Simulation summary

formula & case & method & remark & energy per atom relative to the bulk metal [eV] & binding energy per atom against free atoms (positive if bound) [eV] & energy to split into adsorbed clusters of 4 and 2 atoms [eV] & energy to split into adsorbed clusters of 3 and 3 atoms [eV] \\
\hline
a 6-atom W cluster on α-cristobalite SiO2(101) with 2.4 OSiMe3 and 2.4 OH per nm² & lowest form found, unreacted with the surface & r²SCAN+rVV10 & this method missed its lab check; may include a change of the surface itself; an atom lies within the surface; rests on an intact structure that is metastable against reacting with the surface & 3.70 & 4.65 & 7.18 & 7.87 \\